| Crystal | Symmetry | Method | Result |
|---|---|---|---|
| tetragonal Mn2YGe2 | I4/mmm, no. 139 | DFT (r2SCAN) | ⟨q_Bader⟩(Y) 1.71 e; ⟨q_Bader⟩(Mn) 0.39 e; ⟨q_Bader⟩(Ge) -1.24 e |
| Y4BSeS2 | I-4m2 | DFT (r2SCAN) | ⟨q_Bader⟩(Y) 1.76 e; ⟨q_Bader⟩(B) -2.27 e; ⟨q_Bader⟩(Se) -1.57 e; ⟨q_Bader⟩(S) -1.59 e |
| Ti4MnPd | P4/mmm | DFT (r2SCAN) | ⟨q_Bader⟩(Ti) 0.67 e; ⟨q_Bader⟩(Mn) -1.14 e; ⟨q_Bader⟩(Pd) -1.54 e |
| CsCeP4O12 | P21 | r2SCAN+U | ⟨q_Bader⟩(Cs) 0.93 e; ⟨q_Bader⟩(Ce) 2.38 e; ⟨q_Bader⟩(P) 3.87 e; ⟨q_Bader⟩(O) -1.57 e |
| ScPdGa5 | P4/mmm | DFT (r2SCAN) | ⟨q_Bader⟩(Sc) 1.43 e; ⟨q_Bader⟩(Pd) -0.94 e; ⟨q_Bader⟩(Ga) -0.10 e |
| L12 Ru3Nb | Pm-3m, no. 221 | DFT (r2SCAN) | ⟨q_Bader⟩(Nb) 1.35 e; ⟨q_Bader⟩(Ru) -0.45 e |
| triclinic Mo6NaBr13 | P-1, no. 2 | r2SCAN+U+rVV10 | ⟨q_Bader⟩(Na) 0.88 e; ⟨q_Bader⟩(Mo) 0.97 e; ⟨q_Bader⟩(Br) -0.52 e |
| monoclinic Nb13AgO33 | C2, no. 5 | DFT (r2SCAN) | ⟨q_Bader⟩(Ag) 0.73 e; ⟨q_Bader⟩(Nb) 2.88 e; ⟨q_Bader⟩(O) -1.16 e |
| orthorhombic Ru4VTa3 | Pmmm, no. 47 | DFT (r2SCAN) | ⟨q_Bader⟩(Ta) 1.25 e; ⟨q_Bader⟩(V) 1.00 e; ⟨q_Bader⟩(Ru) -1.19 e |
| hexagonal SnPd2Y | P63/mmc, no. 194 | DFT (r2SCAN) | ⟨q_Bader⟩(Y) 1.79 e; ⟨q_Bader⟩(Pd) -0.98 e; ⟨q_Bader⟩(Sn) 0.16 e |
| orthorhombic NiY2Si | Amm2, no. 38 | DFT (r2SCAN) | ⟨q_Bader⟩(Y) 1.57 e; ⟨q_Bader⟩(Ni) -1.49 e; ⟨q_Bader⟩(Si) -1.65 e |
| tetragonal AlRu5Si4 | P4/mmm, no. 123 | DFT (r2SCAN) | ⟨q_Bader⟩(Ru) -1.08 e; ⟨q_Bader⟩(Al) 2.11 e; ⟨q_Bader⟩(Si) 0.82 e |
| Sr2RhAgN | P4/mmm | DFT (r2SCAN) | ⟨q_Bader⟩(Sr) 1.37 e; ⟨q_Bader⟩(Rh) -0.36 e; ⟨q_Bader⟩(Ag) -1.03 e; ⟨q_Bader⟩(N) -1.34 e |
| Mn4Fe2Sb3 | P-4m2 | DFT (r2SCAN) | ⟨q_Bader⟩(Mn) 0.62 e; ⟨q_Bader⟩(Fe) 0.08 e; ⟨q_Bader⟩(Sb) -0.88 e |
| orthorhombic SnCdLi2Se4 | Pna21, no. 33 | r2SCAN+rVV10 | ⟨q_Bader⟩(Li) 0.88 e; ⟨q_Bader⟩(Cd) 0.81 e; ⟨q_Bader⟩(Sn) 1.33 e; ⟨q_Bader⟩(Se) -0.98 e |
| tetragonal Al7PdLa2 | P-4m2, no. 115 | DFT (r2SCAN) | ⟨q_Bader⟩(La) 1.37 e; ⟨q_Bader⟩(Pd) -1.94 e; ⟨q_Bader⟩(Al) -0.11 e |
| hexagonal Mn12Sr2P7 | P-6, no. 174 | DFT (r2SCAN) | ⟨q_Bader⟩(Sr) 1.32 e; ⟨q_Bader⟩(Mn) 0.63 e; ⟨q_Bader⟩(P) -1.45 e |
| rhombohedral InTl2KCl6 | R-3, no. 148 | r2SCAN+rVV10 | ⟨q_Bader⟩(K) 0.86 e; ⟨q_Bader⟩(Tl) 0.77 e; ⟨q_Bader⟩(In) 1.76 e; ⟨q_Bader⟩(Cl) -0.69 e |
| tetragonal InTlF3 | I4/mmm, no. 139 | DFT (r2SCAN) | ⟨q_Bader⟩(Tl) 0.87 e; ⟨q_Bader⟩(In) 1.54 e; ⟨q_Bader⟩(F) -0.80 e |
| cubic Ir6Mg2B | Fm-3m, no. 225 | DFT (r2SCAN) | ⟨q_Bader⟩(Mg) 1.66 e; ⟨q_Bader⟩(Ir) -0.60 e; ⟨q_Bader⟩(B) 0.26 e |
| triclinic PdRhLa3 | P-1, no. 2 | DFT (r2SCAN) | ⟨q_Bader⟩(La) 1.07 e; ⟨q_Bader⟩(Rh) -1.68 e; ⟨q_Bader⟩(Pd) -1.52 e |
| K4CaNp3O12 | Im-3m | r2SCAN+U | ⟨q_Bader⟩(K) 0.86 e; ⟨q_Bader⟩(Ca) 1.63 e; ⟨q_Bader⟩(Np) 2.83 e; ⟨q_Bader⟩(O) -1.13 e |
| C22H27Cl2NSn | C2 | r2SCAN+rVV10 | ⟨q_Bader⟩(N) -1.06 e; ⟨q_Bader⟩(H) 0.07 e; ⟨q_Bader⟩(Sn) 1.74 e; ⟨q_Bader⟩(C) -0.05 e; ⟨q_Bader⟩(Cl) -0.73 e |
| CsCu2AtCl2 | P21/m | r2SCAN+rVV10 | ⟨q_Bader⟩(Cs) 0.85 e; ⟨q_Bader⟩(Cu) 0.42 e; ⟨q_Bader⟩(At) -0.26 e; ⟨q_Bader⟩(Cl) -0.72 e |